Simulation summary

dimagnesium silicate (Mg2SiO4) in Pbam, at a pressure of 7.5 GPa by LDA (remark: doubtful: it includes the strain energy of another functional's geometry) => enthalpy relative to the Pnma phase 6.310 meV atom⁻¹